DFT results

CoCl2(10-14) with a single extra CoCl2 formula unit, reaction Co* + 2 Cl* → CoCl2(g) at the added Co atom (originally bonded to 4 Cl), 1.49 nm² surface cell / rev-vdW-DF2//r²SCAN+rVV10 (remark: not checked against measurements) / desorption energy (E_des) of the etch product: 1.27 eV
fluorinated (111)-oriented slab of bixbyite Y2O3 with 3.1 × 10¹⁴ fluorine atoms per cm², reaction Y(acac)* + 2 F* → Y vacancy + YF2(acac)(g) at a top Y atom (originally bonded to 3 O and 3 F), 1.94 nm² surface cell / RPBE//r²SCAN+rVV10 (remark: not checked against measurements; a state may be metastable) / desorption energy (E_des) of the etch product: 4.47 eV